First-principles data

Compound, Theory, Remark, Result
the gas-phase abstraction BBr3 + CH3 → BBr2 + CH3Br, PW6B95-D3(BJ)//ωB97X-D3(BJ), -, ΔH_rxn at 298 K 115.0 kJ/mol
gas-phase reaction TeH(NiPr2) → TeH2 + iPrN=CMe2, PBE0-D3(BJ), not checked against measurements, enthalpy of reaction at 298 K 18.8 kJ/mol; reaction entropy at 298 K and 1 bar 177 J/(mol K)